Simulation summary

Task: estimate the r2SCAN result for a Ga atom (bonded to 4 O; 3.89 Å from the defect) at an O vacancy holding one H (charge +1; as H on metal; the missing O was bonded to 1 In, 1 Ga and 1 Zn; nearest metals Ga at 1.8 Å, Zn at 1.9 Å, In at 2.2 Å, Zn at 3.2 Å and Ga at 3.2 Å) in amorphous InGaZnO4 quenched at 270 K/ps (remark: such values missed their lab check; a learned potential made the glass).
Answer: ⁷¹Ga C_Q -14.7 MHz and quadrupolar asymmetry 0.78